Simulation summary

At the r2SCAN level, Fe7GaN8 in F-43m shows a calculated band gap of 0.55 eV.
At the r2SCAN+rVV10 level, Hf3NPd in Cmcm shows a volume of 16.3 Å³/atom.
According to r2SCAN, KMn2SbSe in I4mm has a largest atomic moment of 4.08 μB, a magnetisation of 0.00 T and a lead of parallel spins over the best other order of -382 meV per magnetic atom.
According to r2SCAN+rVV10, HSbSr in P21/m has a density of 4.55 g/cm³, a cohesive energy of 3.04 eV/atom and a states at Fermi level of 0.132 per eV per atom.
According to DD-r2SCANH with spin-orbit coupling, O9Sr3W2 in C2/c has a calculated band gap of 5.13 eV.
At the r2SCAN level, GaHYbZn in P4/nmm shows a density of 8.50 g/cm³, a cohesive energy of 2.68 eV/atom and a states at Fermi level of 0.572 per eV per atom.
According to PBEsol, antiperovskite InNNi3 has a rise of pressure for each kelvin at fixed volume and 300 K by PBEsol of 7.08 MPa/K.
According to HSE06, CdMoO6Sr2 in C2/m has a calculated band gap of 3.71 eV.
According to an independent-particle absorption spectrum (r2SCAN, shifted to HSE06's gap), Sr6HgRe12O48 in P422 (gap: HSE06, wavelength: 420, thickness: 500) has a calculated height of the onset of absorption above the band gap of 0.28 eV, a refractive index at 420 nm of 1.93 and a birefringence at 420 nm of 0.003.
At the G₀W₀@r2SCAN (without spin-orbit coupling, for such light atoms) level, H2LiP in Imm2 shows a calculated least direct gap by G0W0 with spin-orbit coupling of 4.96 eV and a calculated excess of the least direct gap over the band gap by G0W0 with spin-orbit coupling of 0.36 eV.
According to Boltzmann equation in PET-MAD, on a structure that the potential relaxed and DFT didn't, Br2CdHg2Te2 in I212121 (temperature: 300) has a share of the lattice thermal conductivity that is tunnelling between modes at 300 K by the Boltzmann equation in a learned potential of 29 %, a share of the heat-carrying phonons' scattering that is by four-phonon collisions at 300 K by the Boltzmann equation in a learned potential of 22 % and a free path beyond which half of the heat is carried at 300 K by the Boltzmann equation in a learned potential of 15.8 nm.
According to anisotropic Eliashberg theory in PBEsol, pyrite-type CuSe2 has a superconducting temperature by anisotropic Eliashberg theory of 3.2 K. Experimentally, CuSe2 (Pa-3) has a superconducting temperature of 2.4 K (pyrite, synthesized under high pressure).
At the r2SCAN level, AuBaGe in Fmm2 shows a phonon-limited resistivity at 300 K of 114.4 μΩ cm.
At the r2SCAN level, BeCaGe in P4/nmm shows a volume of 18.6 Å³/atom.
According to r2SCAN+rVV10, KNbO2F2 in P21/m has a net moment of 0.00 μB/atom.
According to r2SCAN, O3PbRb2 in Cmc21 has a mean electron mass of 0.49 m_e.
At the r2SCAN level, BaGeIn3 in I4mm shows a share of sunlight that a flat surface absorbs of 37 %, a plasmonic quality −ε1/ε2 at 532 nm of 0.32, a reflectance at 532 nm of 64 %, a transmittance of daylight through a film 10 nm thick of 16 % and a contrast of the reflectance between polarisations at 532 nm of 2 points.
According to r2SCAN, of the electrons alone, at long wavelengths, Cl2O3TeZn2 in Pccn has a refractive index of 1.840 and a birefringence of 0.030.
According to r2SCAN+rVV10, In3Sr in I4/mcm has an energy of formation of -0.40 eV/atom.
At the r2SCAN level, ClIO6Y2 in P21212 shows a density of 4.99 g/cm³, an energy above competing phases of 48 meV/atom and a cohesive energy of 4.91 eV/atom.
At the PBE level, KO6SrTa2 in P4/mmm (wavelength: 633, thickness: 10) shows a yellowness b* of -26, a chroma C* of 26, a share of sunlight that a flat surface absorbs of 53 %, a share of daylight that a film 10 nm thick passes of 98 % and a width of the hyperbolic range of photon energy of 0.00 eV.
According to r2SCAN+rVV10, AsCl6Cs in P1 (remark: with a line 80% as strong at 378 cm⁻¹) has a strongest Raman line between 120 and 400 cm⁻¹ of 282 cm⁻¹.
At the PBEsol level, AsBaCa in I4/mmm shows a density of 4.49 g/cm³ and a states at Fermi level of 0.25 per eV per atom.
According to r2SCAN+rVV10, BaCdSiTe4 in I-4 has an energy of formation of -0.80 eV/atom.